## beta-Ga2O3 [C2/m, no. 12], Ti replacing Ga, charge 0, spin 1/2, on the Ga site with 6 O at a mean 2.00 Å, about Cs symmetry, nucleus: Ga with 4 O at 1.83 to 1.86 Å, 3.45 Å from the atom with the most spin, mean of 2 alike
r2SCAN on HSE06 geometries results
remark: rough, as it's sensitive to the k-mesh; the isotropic part lacks core polarization; in a test radical the isotropic part was over 25% off the all-electron value
isotropic ⁶⁹Ga hyperfine coupling a: 4.71 MHz
axial ⁶⁹Ga hyperfine coupling b (A∥ = a + 2b): 0.50 MHz

## wurtzite GaN [P63mc], Zn on Ga's site next to Zn on Ga's site, charge 0, spin 1, about Cs symmetry, nucleus: Ga with 4 N at 1.92 to 1.96 Å, 3.83 Å from the atom with the most spin
DD-PBE0 on HSE06 geometries results
remark: probably depends on the cell's size; the isotropic part lacks core polarization
isotropic ⁶⁹Ga hyperfine coupling a: -35.1 MHz
axial ⁶⁹Ga hyperfine coupling b (A∥ = a + 2b): 0.81 MHz

## GaAs (gallium arsenide), Cr replacing Ga, charge -1, spin 2, about Cs symmetry, nucleus: Ga with 4 As at 2.41 to 2.46 Å, 4.07 Å from the atom with the most spin, mean of 2 alike
PBEsol on HSE06 geometries results
remark: the isotropic part lacks core polarization
isotropic ⁶⁹Ga hyperfine coupling a: 34.4 MHz
axial ⁶⁹Ga hyperfine coupling b (A∥ = a + 2b): 0.63 MHz